Computed values

DFT (r2SCAN) gives a (001)-oriented AgSr surface (Pnma) (top layer a half layer of AgSr, then AgSr) a tensile surface stress averaged over directions of 0.3 N/m.
DFT (r2SCAN) gives a (010)-oriented ZnRh2V surface (Pmmm) (top layer a half layer of Rh, then Zn) a tensile surface stress averaged over directions of 2.3 N/m.
DFT (r2SCAN) predicts that a (101)-oriented Ta2LaLi2O7 surface (I4/mmm) (top layer a half layer of La, then O) has a tensile surface stress averaged over directions of 1.7 N/m.
DFT (r2SCAN) predicts that the (10-1) surface of Sc6Se2S3 (C2/m) (ending in Sc6Se2S3 over Sc6Se2S3) has a tensile surface stress averaged over directions of 2.0 N/m.
r2SCAN+U predicts that the (101) surface of Ag2VF6 (P42/mnm) (ending in Ag over F) has a tensile surface stress averaged over directions of 0.1 N/m.
DFT (r2SCAN) gives the (11-1) surface of fergusonite LuNbO4 (C2/c) (ending in O over Lu) a tensile surface stress averaged over directions of 1.6 N/m.
DFT (r2SCAN) predicts that a (130)-oriented Pd3Ge surface (Cmcm) (top layer Ge, then Pd) has a tensile surface stress averaged over directions of 2.2 N/m.
DFT (r2SCAN) gives a (110)-oriented Nb5Ge surface (Cmmm) (top layer a half layer of Ge, then Nb) a tensile surface stress averaged over directions of 4.1 N/m.
r2SCAN+rVV10 gives a (001)-oriented Sc2Te3 surface (P2_1/m) (top layer Te, then Sc) a tensile surface stress averaged over directions of 0.2 N/m.
DFT (r2SCAN) predicts that the (103) surface of NiPd2 (I4/mmm) (ending in NiPd2 over NiPd2) has a tensile surface stress averaged over directions of 1.9 N/m.
DFT (r2SCAN) gives a (001)-oriented MnNbP surface (Pnma) (top layer Nb, then P) a tensile surface stress averaged over directions of 0.7 N/m.
DFT (r2SCAN) gives a (110)-oriented Zn3LaCa surface (Cmcm) (top layer La, then Ca) a tensile surface stress averaged over directions of 0.5 N/m.
DFT (r2SCAN) predicts that a (101)-oriented B19 IrMo surface (Pmma) (top layer Mo, then Ir) has a tensile surface stress averaged over directions of 1.8 N/m.
DFT (r2SCAN) gives a (211)-oriented Zn2Au4Ce surface (I4/mmm) (top layer Au, then Zn) a tensile surface stress averaged over directions of 0.1 N/m.
DFT (r2SCAN) predicts that a (101)-oriented ZnHf2 surface (I4/mmm) (top layer a half layer of Zn, then Hf) has a tensile surface stress averaged over directions of 2.3 N/m.
DFT (r2SCAN) predicts that a (001)-oriented RbC2N7O6 surface (P-1) (top layer O, then N) has a tensile surface stress averaged over directions of 0.1 N/m.
DFT (r2SCAN) gives a (10-1)-oriented WAs2 surface (C2/m) (top layer As, then As and W) a tensile surface stress averaged over directions of 2.4 N/m.
DFT (r2SCAN) predicts that a (100)-oriented Sn2CuSr surface (Cmcm) (top layer Sn2CuSr, then Sn2CuSr) has a tensile surface stress averaged over directions of 0.7 N/m.
DFT (r2SCAN) gives the (51-2) surface of MoAl3 (C2/m) (ending in MoAl3 over MoAl3) a tensile surface stress averaged over directions of 2.9 N/m.
r2SCAN+rVV10 gives a (10-12)-oriented Sn3Te2Se surface (P-3m1) (top layer Sn3Te2Se, then Sn3Te2Se) a tensile surface stress averaged over directions of -0.2 N/m.
DFT (r2SCAN) gives a (110)-oriented Al7Mg surface (Fm-3m) (top layer a half layer of Al, then MgAl3) a tensile surface stress averaged over directions of 1.5 N/m.
r2SCAN+rVV10 predicts that a (01-15)-oriented Sb8Te3 surface (R-3m) (top layer Sb, then Te) has a tensile surface stress averaged over directions of 0.4 N/m.
r2SCAN+rVV10 predicts that a (10-10)-oriented In2EuP2 surface (P6_3/mmc) (top layer In (out of InP), then P (out of InP) and Eu) has a tensile surface stress averaged over directions of 0.5 N/m.
DFT (r2SCAN) predicts that the (010) surface of Cu2CdSnSeS3 (Cm) (ending in CuS over CdSnSeS) has a tensile surface stress averaged over directions of 0.0 N/m.